Simulation summary

monoclinic ordered Sb2Se1.5Te1.5 (space group Pm) | MACE-MPA-0+D3(BJ) (machine-learned potential) | lowest optical phonon at the zone centre (negative if imaginary): 12.28 cm⁻¹
Na3Cl2Br (space group I4/mmm), +3% biaxial strain in the (110) plane | SevenNet-0 (machine-learned potential) | lowest optical phonon at the zone centre (negative if imaginary): 54.15 cm⁻¹
hexagonal close-packed nickel, +3% (0001) biaxial strain, out-of-plane dimension fixed | revPBE | lowest optical phonon at the zone centre (negative if imaginary): 133.6 cm⁻¹
rhombohedral W4C3 (tungsten carbide) (space group R-3m) | MACE-MPA-0 (machine-learned potential) | lowest optical phonon at the zone centre (negative if imaginary): 11.89 cm⁻¹
1T-HfSe2 (space group P-3m1) | PBE+D3(BJ) | lowest optical phonon at the zone centre (negative if imaginary): 97.86 cm⁻¹
rhombohedral lithium metaarsenate (space group R3m) | PBE+D3(BJ) | lowest optical phonon at the zone centre (negative if imaginary): -87.05 cm⁻¹
monoclinic TiNb2TaC4 (titanium niobium tantalum carbide) (space group P2/m) | PET-MAD-S 1.6 (machine-learned potential) | lowest optical phonon at the zone centre (negative if imaginary): 105.6 cm⁻¹
gallium monotelluride, ultrathin sheet | PBEsol | lowest optical phonon at the zone centre (negative if imaginary): 43.09 cm⁻¹
SrHfMo2P6 (space group Pma2) | PET-OMAD-S (machine-learned potential) | lowest optical phonon at the zone centre (negative if imaginary): -174.7 cm⁻¹
GeI2, sheet | revPBE | lowest optical phonon at the zone centre (negative if imaginary): 50.32 cm⁻¹
ScZn2Ge (space group P4/mmm) | SevenNet-0 (machine-learned potential) | lowest optical phonon at the zone centre (negative if imaginary): 49.47 cm⁻¹
trigonal ZrWC (zirconium tungsten carbide) (space group P3m1) | SevenNet-0 (machine-learned potential) | lowest optical phonon at the zone centre (negative if imaginary): 127.7 cm⁻¹
tetragonal La2RuAlO6 (lanthanum ruthenium aluminum oxide) (space group I4/m) | PBE | lowest optical phonon at the zone centre (negative if imaginary): -105.3 cm⁻¹
ZrNb4N5 (space group Immm) | PET-MAD-S 1.6 (machine-learned potential) | lowest optical phonon at the zone centre (negative if imaginary): -117.7 cm⁻¹
In4TeSe2S (space group P3m1) | MACE-MPA-0+D3(BJ) (machine-learned potential) | lowest optical phonon at the zone centre (negative if imaginary): 13.68 cm⁻¹
trigonal ordered AlP0.25As0.75 (space group P3m1) | GFN1-xTB (tight binding) | lowest optical phonon at the zone centre (negative if imaginary): 40.37 cm⁻¹
tetragonal PbFCl (space group P4/nmm), lattice fixed to that of BaFCl | MACE-MPA-0 (machine-learned potential) | lowest optical phonon at the zone centre (negative if imaginary): -74.25 cm⁻¹
Zr2CuSe4 (space group Fd-3m) | GFN1-xTB (tight binding) | lowest optical phonon at the zone centre (negative if imaginary): 60.66 cm⁻¹
L10 TiGa (space group P4/mmm) | SevenNet-0 (machine-learned potential) | lowest optical phonon at the zone centre (negative if imaginary): 169.0 cm⁻¹
trigonal CaZnO2 (calcium zinc oxide) (space group P3m1), -1.5% equibiaxial strain in (11-20) | LDA | lowest optical phonon at the zone centre (negative if imaginary): 103.8 cm⁻¹ | mean electronic relative permittivity: 4.196 | long-wavelength refractive index (mean over directions): 2.049
RuCo2Ni2Si10 (space group R-3m) | SevenNet-l3i5 (machine-learned potential) | lowest optical phonon at the zone centre (negative if imaginary): 49.08 cm⁻¹
orthorhombic InAlPSb (space group Pmm2), lattice fixed to that of InGaPSb | r2SCAN | lowest optical phonon at the zone centre (negative if imaginary): 69.25 cm⁻¹
half-Heusler yttrium platinum bismuth | PBE | lowest optical phonon at the zone centre (negative if imaginary): 108.7 cm⁻¹
Ca4ZnO5 (space group I4/mmm) | PBE | lowest optical phonon at the zone centre (negative if imaginary): -165.4 cm⁻¹